Calculated properties

Within DFT-PBE, MgLiP in Pnma (remark: without LO-TO splitting) is found to have a highest Γ-point phonon frequency of 443 cm^-1.
hexagonal Al6CuNi in P-6m2 was studied in DFT-PBEsol, where its N(E) within ~0.2 eV of EF equals 0.496 states/eV per atom.
cubic Ag3Hg in Pm-3m was studied in revPBE, where its bulk elastic modulus equals 88 GPa.
Within PET-OMat-S (machine-learned potential), orthorhombic PbYZn in Imma is found to have a formation energy of -0.26 eV/atom.
tetragonal HfO4Sn in I4_1/a was studied in LDA (VWN), where its calculated Eg equals 3.01 eV.
Within DFT (LDA), rhombohedral As3PZn6 in R-3m (remark: doubtful: it includes the strain energy of another functional's geometry) is found to have a formation energy of 0.07 eV/atom.
trigonal MgPb4SnTe6 in P-3m1 was studied in DFT-PBE (remark: doubtful), where its me* equals 0.12 m_0.
Within optB88-vdW, HfPtS4 in P2/m is found to have a direction-averaged hole mass mh (harmonic mean) of 0.583 m_0.